DFT results

Crystal & Case & Method & Remark & Segregation energy ΔE$_{seg}$ from a bulk Si substitutional site (negative if bound) [eV] \\
\hline
As substituting for Si at the Σ5 (310)[001] symmetric tilt grain boundary in diamond-cubic Si & substituting for Si 0.4 Å from the boundary plane, charge 0, one solute atom per 0.94 nm² & DFT (r2SCAN) & not checked against measurements; a carrier is delocalized, so it depends on the cell's size & -0.05 \\